PBEsol with spin–orbit coupling + Landauer transport predicts that the bcc Mo(110) / D022 Al3Ta(112) junction (listed from the bottom up, matched at 12:3 surface cells, strained by up to 1%, close-packed rows parallel) (remark: the same calculation in r2SCAN missed its lab check on sharp joins of pure metals; an idealized interface; sensitive to the cell, as the crystal has few channels) has an ASR (area-specific resistance) of 9.22 fΩ m², a mean reflection coefficient for electrons arriving from the bottom Mo layer of 94.2 %, a ⟨R⟩ from the top Al3Ta side of 35.2 % and an area-normalised Landauer conductance, G/A of 0.07011 ×10¹⁵ S/m².
PBEsol + Landauer transport predicts that the Si-terminated fluorite CoSi2(111) / about 10 Å of melt-quenched TaN / Si-terminated fluorite CoSi2(111) junction (the lowest in energy of 3 small samples, listed from the bottom up, close-packed rows parallel, the two leads aligned) (remark: the same calculation in r2SCAN missed its lab check on sharp joins of pure metals; a learned potential made the glass) has an ASR (area-specific resistance) of 4.31 fΩ m², a mean electron reflection probability of 78.2 % and an area-normalised Landauer conductance, G/A of 0.1814 ×10¹⁵ S/m².
PBEsol + Landauer transport predicts that the Rh2Si-terminated MnP-type RhSi(101) / 2.6 O atoms per nm² / Rh2Si-terminated MnP-type RhSi(101) junction (listed from the bottom up, close-packed rows parallel, the two leads aligned) (remark: the same calculation in r2SCAN missed its lab check on sharp joins of pure metals; an idealized interface; may not be converged; sensitive to the cell, as the crystal has few channels; a lower structure may exist) has an ASR (area-specific resistance) of 11.9 fΩ m², a mean electron reflection probability of 68.3 % and an area-normalised Landauer conductance, G/A of 0.05744 ×10¹⁵ S/m².
r2SCAN + Landauer transport gives the W/W2N/W trilayer of bcc W(110) and approximately 10 Å of W2N quenched from the melt (the lowest in energy of 3 small samples, listed from the bottom up, close-packed rows parallel) (remark: this method missed its lab check on sharp joins of pure metals; a learned potential made the glass; the film has reacted with the leads) an ASR (area-specific resistance) of 4.05 fΩ m², a mean electron reflection probability of 76.4 % and an area-normalised Landauer conductance, G/A of 0.1888 ×10¹⁵ S/m².
LAK + Landauer transport predicts that 15 atomic layers of Ta-terminated rocksalt TaN(111) between CsCl-type NiAl(110) leads (listed from the bottom up, matched at 8:11:8 surface cells, strained by up to 2.4%, each crystal's close-packed rows turned from the last one's by 8° then 8°) (remark: the same calculation in r2SCAN missed its lab check on sharp joins of pure metals; an idealized interface; a layer is distorted or partly rebuilt; a lower structure may exist) has an ASR (area-specific resistance) of 3.44 fΩ m², a mean electron reflection probability of 78.0 % and an area-normalised Landauer conductance, G/A of 0.2266 ×10¹⁵ S/m².
PBEsol with spin–orbit coupling + Landauer transport gives the W(110)/Cu(111) (bcc/fcc) contact with an interlayer of 3 O atoms per nm² (listed from the bottom up, matched at 14:18 surface cells, strained by up to 1.3%, each crystal's close-packed rows turned from the last one's by 6°) (remark: the same calculation in r2SCAN missed its lab check on sharp joins of pure metals; an idealized interface) an ASR (area-specific resistance) of 1.82 fΩ m², a mean reflection coefficient for electrons arriving from the bottom W layer of 54.6 %, a mean probability of electron backscattering into the upper Cu for incidence from that side of 69.5 % and an area-normalised Landauer conductance, G/A of 0.3405 ×10¹⁵ S/m².
PBEsol + Landauer transport gives the Σ37 (743)[-111] symmetric tilt grain boundary in bcc W (remark: the same calculation in r2SCAN missed its lab check; may depend on the cell's size) an ASR (area-specific resistance) of 1.11 fΩ m², a mean electron reflection probability of 50.5 % and an area-normalised Landauer conductance, G/A of 0.4553 ×10¹⁵ S/m².
r2SCAN + Landauer transport predicts that the (31-42) TB in hcp-Os (remark: this method missed its lab check) has an ASR (area-specific resistance) of 1.39 fΩ m², a mean electron reflection probability of 63.5 % and an area-normalised Landauer conductance, G/A of 0.4558 ×10¹⁵ S/m².
LAK + Landauer transport gives the RuAl grain boundary (CsCl prototype, asymmetric tilt, rotation axis [110], rotation angle 78.6°, GB planes (0 0 1)/(-7 7 2)) (remark: the same calculation in r2SCAN missed its lab check on pure metals' clean boundaries; a form of nearly equal energy has another resistance) an ASR (area-specific resistance) of 1.59 fΩ m², an average electron reflection coefficient, incident from the (0 0 1) grain of 66.3 %, an average electron reflection coefficient, incident from the (-7 7 2) grain of 68.8 % and an area-normalised Landauer conductance, G/A of 0.4248 ×10¹⁵ S/m².
r2SCAN + Landauer transport predicts that the bcc Mo(110) / 4 atomic planes of hcp Re(0001) / bcc Mo(110) junction (listed from the bottom up, matched at 14:15:14 surface cells, strained by up to 0.9%, each crystal's close-packed rows turned from the last one's by 11° then 11°) (remark: this method missed its lab check on sharp joins of pure metals; an idealized interface) has an ASR (area-specific resistance) of 1.31 fΩ m², a mean electron reflection probability of 60.3 % and an area-normalised Landauer conductance, G/A of 0.4603 ×10¹⁵ S/m².
PBEsol + Landauer transport predicts that the Σ9 (111)/(-1-15)[1-10] asymmetric tilt grain boundary in rock-salt HfN (remark: the same calculation in r2SCAN missed its lab check on pure metals' clean boundaries; a lower structure may exist) has an ASR (area-specific resistance) of 1.82 fΩ m², an average electron reflection coefficient, incident from the (111) grain of 68.9 %, an average electron reflection coefficient, incident from the (-1-15) grain of 66.2 % and an area-normalised Landauer conductance, G/A of 0.3718 ×10¹⁵ S/m².
r2SCAN + Landauer transport predicts that the junction of (110)-oriented bcc Mo with (111)-oriented fcc Rh (listed from the bottom up, matched at 5:6 surface cells, strained by up to 2.2%, each crystal's close-packed rows turned from the last one's by 19°) (remark: this method missed its lab check; an idealized interface; it has moments that may be an artifact) has an ASR (area-specific resistance) of 1.10 fΩ m², a mean reflection coefficient for electrons arriving from the bottom Mo layer of 49.2 %, a mean probability of electron backscattering into the upper Rh for incidence from that side of 75.0 % and an area-normalised Landauer conductance, G/A of 0.5653 ×10¹⁵ S/m².
r2SCAN + Landauer transport gives the bcc Mo(001) / 4 atomic planes of rock-salt TiN(001) / bcc Mo(001) junction (listed from the bottom up, strained by up to 2.6%, close-packed rows parallel) (remark: this method missed its lab check on sharp joins of pure metals; an idealized interface; it has moments that may be an artifact) an ASR (area-specific resistance) of 5.95 fΩ m², a mean electron reflection probability of 88.3 % and an area-normalised Landauer conductance, G/A of 0.1483 ×10¹⁵ S/m².
r2SCAN + Landauer transport gives the Σ59 (7-13)[11-2] symmetric tilt grain boundary in rock-salt ZrN (remark: this method missed its lab check on pure metals' clean boundaries; may not be converged) an ASR (area-specific resistance) of 1.58 fΩ m², a mean electron reflection probability of 63.5 % and an area-normalised Landauer conductance, G/A of 0.4018 ×10¹⁵ S/m².
LAK + Landauer transport predicts that the Σ25 (430)[001] symmetric tilt grain boundary in CsCl-type IrAl (remark: the same calculation in r2SCAN missed its lab check on pure metals' clean boundaries; a lower structure may exist; may not be converged) has an ASR (area-specific resistance) of 6.45 fΩ m², a mean electron reflection probability of 64.6 % and an area-normalised Landauer conductance, G/A of 0.1000 ×10¹⁵ S/m².
PBEsol with spin–orbit coupling + Landauer transport predicts that the symmetric tilt grain boundary (103)[010] of C11b-type WSi2 (remark: the same calculation in r2SCAN missed its lab check on pure metals' clean boundaries; sensitive to the cell, as the crystal has few channels) has an ASR (area-specific resistance) of 6.36 fΩ m², a mean electron reflection probability of 51.4 % and an area-normalised Landauer conductance, G/A of 0.08080 ×10¹⁵ S/m².
PBEsol + Landauer transport gives the Σ9 (111)/(-1-15)[1-10] asymmetric tilt grain boundary in fluorite CoSi2 (remark: the same calculation in r2SCAN missed its lab check on pure metals' clean boundaries) an ASR (area-specific resistance) of 1.67 fΩ m², an average electron reflection coefficient, incident from the (111) grain of 58.4 %, an average electron reflection coefficient, incident from the (-1-15) grain of 57.1 % and an area-normalised Landauer conductance, G/A of 0.3459 ×10¹⁵ S/m².
LAK + Landauer transport predicts that the fcc Al(111) / L12 Al3Sc(111) junction (listed from the bottom up, matched at 4:1 surface cells, strained by up to 1.2%, close-packed rows parallel) (remark: the same calculation in r2SCAN missed its lab check on sharp joins of pure metals; an idealized interface) has an ASR (area-specific resistance) of 0.843 fΩ m², a mean reflection coefficient for electrons arriving from the bottom Al layer of 65.1 %, a ⟨R⟩ from the top Al3Sc side of 13.5 % and an area-normalised Landauer conductance, G/A of 0.4661 ×10¹⁵ S/m².
r2SCAN + Landauer transport predicts that the fcc Cu(111) / C54 TiSi2(001) junction (listed from the bottom up, matched at 13:4 surface cells, strained by up to 2.4%, each crystal's close-packed rows turned from the last one's by 15°, with a the shortest axis and c the longest) (remark: this method missed its lab check on sharp joins of pure metals; an idealized interface) has an ASR (area-specific resistance) of 1.87 fΩ m², a mean reflection coefficient for electrons arriving from the bottom Cu layer of 72.2 %, a ⟨R⟩ from the top TiSi2 side of 43.5 % and an area-normalised Landauer conductance, G/A of 0.3087 ×10¹⁵ S/m².
LAK + Landauer transport gives the Σ37 (610)[001] symmetric tilt grain boundary in rock-salt TiN (remark: the same calculation in r2SCAN missed its lab check on pure metals' clean boundaries) an ASR (area-specific resistance) of 1.62 fΩ m², a mean electron reflection probability of 65.2 % and an area-normalised Landauer conductance, G/A of 0.4017 ×10¹⁵ S/m².
r2SCAN + Landauer transport gives the fcc Cu(111)/H (3 atoms/nm²)/fcc Cu(111) interface (listed from the bottom up, close-packed rows parallel, the two leads aligned) (remark: this method missed its lab check on sharp joins of pure metals; an idealized interface) an ASR (area-specific resistance) of 0.0769 fΩ m², a mean electron reflection probability of 7.90 % and an area-normalised Landauer conductance, G/A of 1.028 ×10¹⁵ S/m².
r2SCAN + Landauer transport gives the [1-100] symmetric tilt grain boundary with boundary plane (11-25) in hcp Ru (remark: this method missed its lab check; may not be converged) an ASR (area-specific resistance) of 0.639 fΩ m², a mean electron reflection probability of 53.0 % and an area-normalised Landauer conductance, G/A of 0.8295 ×10¹⁵ S/m².
r2SCAN + Landauer transport predicts that the FeB-type TiSi(010) / 3.1 O atoms per nm² / FeB-type TiSi(010) junction (listed from the bottom up, close-packed rows parallel) (remark: this method missed its lab check on sharp joins of pure metals; an idealized interface; it has moments that may be an artifact; a lower structure may exist) has an ASR (area-specific resistance) of 2.41 fΩ m², a mean electron reflection probability of 37.6 % and an area-normalised Landauer conductance, G/A of 0.1560 ×10¹⁵ S/m².
LAK + Landauer transport predicts that the asymmetric 41.0° grain boundary (1 -11 7)/(3 -3 1) (Σ57) in L12 Al3Sc (remark: the same calculation in r2SCAN missed its lab check on pure metals' clean boundaries) has an ASR (area-specific resistance) of 2.03 fΩ m², an average electron reflection coefficient, incident from the (1 -11 7) grain of 53.7 %, an average electron reflection coefficient, incident from the (3 -3 1) grain of 53.1 % and an area-normalised Landauer conductance, G/A of 0.2626 ×10¹⁵ S/m².
LAK + Landauer transport gives Au (fcc) STGB Σ13 [001] (320) (remark: the same calculation in r2SCAN missed its lab check) an ASR (area-specific resistance) of 0.138 fΩ m², a mean electron reflection probability of 11.0 % and an area-normalised Landauer conductance, G/A of 0.7998 ×10¹⁵ S/m².
PBEsol + Landauer transport predicts that the θ-CuAl2 grain boundary (asymmetric, 83°, planes (-7 -3 2)/(1 -3 2)) (remark: the same calculation in r2SCAN missed its lab check on pure metals' clean boundaries; a form of nearly equal energy has another resistance) has an ASR (area-specific resistance) of 0.688 fΩ m², an average electron reflection coefficient, incident from the (-7 -3 2) grain of 39.7 %, an average electron reflection coefficient, incident from the (1 -3 2) grain of 40.7 % and an area-normalised Landauer conductance, G/A of 0.5844 ×10¹⁵ S/m².
LAK + Landauer transport predicts that the C40-TaSi2(0001)/Cl (6.7 nm⁻²)/C40-TaSi2(0001) structure (listed from the bottom up, close-packed rows parallel) (remark: the same calculation in r2SCAN missed its lab check on sharp joins of pure metals; an idealized interface) has an ASR (area-specific resistance) of 10.7 fΩ m², a mean electron reflection probability of 78.2 % and an area-normalised Landauer conductance, G/A of 0.07335 ×10¹⁵ S/m².
PBEsol + Landauer transport gives an hcp Zn bicrystal interface, asymmetric 70° grain boundary, plane pair (-1 -4 5 14)/(3 -2 -1 0) (remark: the same calculation in r2SCAN missed its lab check; a lower structure may exist; may depend on the cell's size) an ASR (area-specific resistance) of 0.686 fΩ m², an average electron reflection coefficient, incident from the (-1 -4 5 14) grain of 39.6 %, an average electron reflection coefficient, incident from the (3 -2 -1 0) grain of 32.4 % and an area-normalised Landauer conductance, G/A of 0.5250 ×10¹⁵ S/m².
PBEsol + Landauer transport gives the Σ51 (117)[1-10] symmetric tilt grain boundary in fcc Al (remark: the same calculation in r2SCAN missed its lab check) an ASR (area-specific resistance) of 0.273 fΩ m², a mean electron reflection probability of 29.5 % and an area-normalised Landauer conductance, G/A of 1.081 ×10¹⁵ S/m².
PBEsol + Landauer transport predicts that the asymmetric 51.7° grain boundary (6 -8 5)/(2 0 -1) (Σ25) in CsCl-type NiAl (remark: the same calculation in r2SCAN missed its lab check on pure metals' clean boundaries; may depend on the cell's size; a form of nearly equal energy has another resistance; may not be converged) has an ASR (area-specific resistance) of 0.637 fΩ m², an average electron reflection coefficient, incident from the (6 -8 5) grain of 41.4 %, an average electron reflection coefficient, incident from the (2 0 -1) grain of 38.4 % and an area-normalised Landauer conductance, G/A of 0.6266 ×10¹⁵ S/m².
PBEsol + Landauer transport predicts that the asymmetric (-1 -3 5)/(-2 0 1) GB (θ = 64°) in NiSi with the MnP structure (remark: the same calculation in r2SCAN missed its lab check on pure metals' clean boundaries) has an ASR (area-specific resistance) of 2.23 fΩ m², an average electron reflection coefficient, incident from the (-1 -3 5) grain of 54.6 %, an average electron reflection coefficient, incident from the (-2 0 1) grain of 60.2 % and an area-normalised Landauer conductance, G/A of 0.2571 ×10¹⁵ S/m².
r2SCAN + Landauer transport gives the bcc Mo(110) / bcc W(110) junction (listed from the bottom up, strained by up to 0.3%, each crystal's close-packed rows turned from the last one's by 32°) (remark: this method missed its lab check; an idealized interface) an ASR (area-specific resistance) of 1.45 fΩ m², a mean reflection coefficient for electrons arriving from the bottom Mo layer of 65.3 %, a mean probability of electron backscattering into the upper W for incidence from that side of 50.8 % and an area-normalised Landauer conductance, G/A of 0.4005 ×10¹⁵ S/m².